Crystal & Space group & System & Theory & Remark & Result \\
\hline
trigonal Co2 F6 Ra1 & P$\bar{3}$1m & neutral V$_{\mathrm{Co}}$, 27-site supercell & TASK & - & net spin magnetic moment per cell 17 μB; highest spin moment of any atom 3.016 μB \\
rhombohedral Mg5 O6 Zn1 & R32 & P$_{\mathrm{O}}$ (site 1 of 3), on 1 of 24 sublattice sites & r2SCAN+rVV10 & - & net spin magnetic moment per cell 1 μB; highest spin moment of any atom 0.422 μB \\
scheelite-type lutetium orthovanadate & I4$_1$/a & Er$_{\mathrm{V}}$, on 1 of 4 sublattice sites & TM & - & net spin magnetic moment per cell 3.03 μB; highest spin moment of any atom 3.082 μB \\
wurtzite indium(III) nitride & P6$_3$mc & Mo$_{\mathrm{In}}$, on 1 of 18 sublattice sites & r2SCAN meta-GGA & doubtful: the moment doesn't fit the electron count, so bands are partly filled on this k-mesh & net spin magnetic moment per cell 2.038 μB; highest spin moment of any atom 1.494 μB \\
cubic Ba3 Br2 Fe2 O5 & I2$_1$3 & F$_{\mathrm{O}}$ (4-fold site), on 1 of 10 sublattice sites & LDA+U & not the ground state & net spin magnetic moment per cell 19 μB; highest spin moment of any atom 4.177 μB \\
monoclinic O5 Y2 Zr1 & C2/c & neutral Y$_{\mathrm{i}}$, 32-site supercell & r2SCAN+D3(BJ)-ATM & - & net spin magnetic moment per cell 1 μB; highest spin moment of any atom 0.172 μB \\
trigonal Al5 As4 Ga1 Sb2 & P3m1 & neutral V$_{\mathrm{As}}$ (site 3 of 4), 48-site supercell & DFT-LDA & doubtful: the moment doesn't fit the electron count, so bands are partly filled on this k-mesh & net spin magnetic moment per cell 0.572 μB; highest spin moment of any atom 0.027 μB \\
trigonal Al4 B1 Ga1 N6 & P3 & neutral V$_{\mathrm{B}}$, 72-site supercell & r2SCAN meta-GGA & - & net spin magnetic moment per cell 3 μB; highest spin moment of any atom 0.547 μB \\
monoclinic calcium pyrotantalate & C2/m & Mo$_{\mathrm{Ta}}$, on 1 of 6 sublattice sites & HLE17 & - & net spin magnetic moment per cell 1 μB; highest spin moment of any atom 0.846 μB \\
B20 iron monosilicide & - & Sc$_{\mathrm{Fe}}$, on 1 of 32 sublattice sites & r2SCAN meta-GGA & doubtful: the moment doesn't fit the electron count, so bands are partly filled on this k-mesh & net spin magnetic moment per cell 28.5 μB; highest spin moment of any atom 1.858 μB \\
trigonal B1 Fe1 Ta1 & P31m & C$_{\mathrm{B}}$ (6-fold site), on 1 of 9 sublattice sites & DFT (PBEsol) & doubtful & net spin magnetic moment per cell 0.013 μB \\
monoclinic Pd2 S4 U1 & C2/c & neutral S$_{\mathrm{Pd}}$, 28-site supercell & DFT (PBEsol) & - & net spin magnetic moment per cell 7.999 μB; highest spin moment of any atom 1.847 μB \\